Formula  Symmetry  Case  Method  Remark  Result
ZnS  -  (10-10) film, about 13 Å thick  HSE06@PBE  -  E_vac − E_CBM 3.54 eV
TaVO5  P21/m  (001) surface, 12.4 Å film  PBEsol+U  -  ionization energy 5.59 eV
rhombohedral Pb₂CGe  #160  -  LDA  doubtful: it includes the strain energy of another functional's geometry  E_form 0.45 eV/atom
3R-MoS2  R3m  sheet, 3 layers  LDA (VWN)  -  electron band mass 0.74 m₀